Crystal & Space group & System & Method & Remark & Result \\
\hline
SbBr$_3$ in the solid state & - & molecular crystal, space group Pnma & r²SCAN+rVV10//rev-vdW-DF2 & the same calculation in rev-vdW-DF2 missed its lab check on differences between like compounds; melting and decomposition are ignored; the crystal's bond lengths may be wrong, to judge by measurements & log10 vapour pressure (Pa) at 25 °C 1.1; log10 vapour pressure (Pa) at 75 °C 3.0; log10 vapour pressure (Pa) at 125 °C 4.3; temperature at which the vapour pressure of the solid reaches 1 Torr 324 K \\
gas-phase reaction W(NMe2)6 → WH(NMe2)5 + MeN=CH2 & - & - & ωB97M-V//PBE0-D3(BJ) & not checked against measurements & single-step enthalpy barrier at 298 K 259.1 kJ/mol; one-step free-energy barrier, ΔG‡, at T = 298 K and p = 1 bar 254 kJ/mol; one-step free-energy barrier, ΔG‡, at T = 500 K and p = 1 bar 251 kJ/mol; one-step free-energy barrier, ΔG‡, at T = 700 K and p = 1 bar 248 kJ/mol \\
wurtzite-structure GaN with 8.33% of its cation sites occupied by Y & - & (0001) film, biaxial strain ε = +3%, one quasi-random cation arrangement in a Ga$_{44}$Y$_4$N$_{48}$ cell & r²SCAN+rVV10 & the same calculation in HSE06 missed its lab check & theoretical band-gap energy (counting any defect levels) 1.91 eV \\
reaction InCl$_3$(g) + Si$_2$H$_6$(g) → In(SiH$_3$)Cl$_2$(g) + SiH$_3$Cl(g) & - & - & transition-state theory with Eckart tunneling on r²SCAN-D4//ωB97X-D3(BJ) & not checked against measurements & log10 k$_{HPL}$ at 100 °C (k in cm³/molecule/s) -27.7; log10 k$_{HPL}$ at 200 °C (k in cm³/molecule/s) -24.9; log10 k$_{HPL}$ at 300 °C (k in cm³/molecule/s) -23.0; log10 k$_{HPL}$ at 400 °C (k in cm³/molecule/s) -21.6 \\
bare (0001) face of cobalt & - & reaction Mo(MeCp)(CO)2(NO) → O* + C8H7MoNO2* (Mo(MeCp)(CO)2(NO) = dicarbonyl(methylcyclopentadienyl)(nitrosyl)molybdenum), 0.84 nm² slab cell, gas phase at 10 Pa & transition-state theory on r²SCAN+rVV10 & this method missed its lab check on sticking probabilities; other bonds change too; with estimated vibrations & log10 of the site-normalized net reaction rate in s⁻¹ at 150 °C, with competing channels neglected 4.2; log10 of the site-normalized net reaction rate in s⁻¹ at 250 °C, with competing channels neglected 4.2; log10 of the site-normalized net reaction rate in s⁻¹ at 350 °C, with competing channels neglected 4.1; log10 of the site-normalized net reaction rate in s⁻¹ at 450 °C, with competing channels neglected 4.1 \\
HfN & Fm-3m & Ag on Hf's site, rich limits set by the pure elements or spontaneous vacancies, ignoring other compounds & r2SCAN meta-GGA & not checked against measurements & dissolution energy of Ag from bulk Ag (Hf-rich) 3.85 eV; dissolution energy of Ag from bulk Ag (N-rich) 2.96 eV \\
interstitial O in a stack of amorphous HfO2 and amorphous SiO2 between TiN(001) electrodes with 1.7 more O per nm² & - & 2.0 Å from the electrode's outer plane at interface 2 (with the amorphous SiO2), 8.6×10¹³ per cm² & r2SCAN meta-GGA & one site in one model & defect-induced gain in Bader electrons of the electrode -0.85; distance from the O atom to its nearest bonded neighbour, Ti 1.7 Å; Q$_{Bader}$(O) -1.18 e \\
nitrogen-doped Hf$_{0.5}$Zr$_{0.5}$O$_2$, monoclinic P21/c polymorph, 9.38% anion-site substitution, 4.69% of O sites vacant as compensation & - & zero pressure, one Hf$_{16}$Zr$_{16}$O$_{55}$N$_6$ SQS & GGA-PBEsol & not checked against measurements; a more distorted form of the stress-free polar phase is lower & energy above the polar orthorhombic phase (Pca2_1) -71.0 meV per formula unit \\